Computed values

According to r2SCAN meta-GGA, ScTiCu4ZnGa in P4/mmm has an interband ε2 (0.5 eV) of 38, an interband ε2 (0.75 eV) of 30, an interband ε2 (1 eV) of 28, an interband ε2 (1.25 eV) of 30, an interband ε2 (1.5 eV) of 21 and an interband ε2 (2 eV) of 12.
At the r2SCAN meta-GGA level, intermetallic LaAgZn2 in Fm-3m shows an interband ε2 (0.5 eV) of 55, an interband ε2 (0.75 eV) of 40, an interband ε2 (1 eV) of 34, an interband ε2 (1.25 eV) of 30, an interband ε2 (1.5 eV) of 28 and an interband ε2 (2 eV) of 20.
According to r2SCAN meta-GGA, Y3Ru in Pnma has an interband ε2 (3 eV) of 15 and an interband ε2 (5 eV) of 4.5.
According to r2SCAN meta-GGA, NdGa2 in P6/mmm has an interband ε2 (3 eV) of 14 and an interband ε2 (5 eV) of 9.2.
According to r2SCAN meta-GGA, AuTaS2 in P-6m2 has an interband ε2 (3 eV) of 7.8 and an interband ε2 (5 eV) of 9.8.
At the r²SCAN+rVV10 level, indium tin telluride (In4SnTe3) in I4/mcm shows an interband ε2 (0.5 eV) of 10, an interband ε2 (0.75 eV) of 25, an interband ε2 (1 eV) of 26, an interband ε2 (1.25 eV) of 31, an interband ε2 (1.5 eV) of 44 and an interband ε2 (2 eV) of 46.
According to r²SCAN+rVV10, La6SiSb2Se3 in C2/m has an interband ε2 (3 eV) of 7.9 and an interband ε2 (5 eV) of 7.9.
According to r2SCAN meta-GGA, intermetallic Sc2RhPt in Fm-3m has an interband ε2 (0.5 eV) of 66, an interband ε2 (0.75 eV) of 24, an interband ε2 (1 eV) of 7.7, an interband ε2 (1.25 eV) of 6.4, an interband ε2 (1.5 eV) of 8.2 and an interband ε2 (2 eV) of 6.1.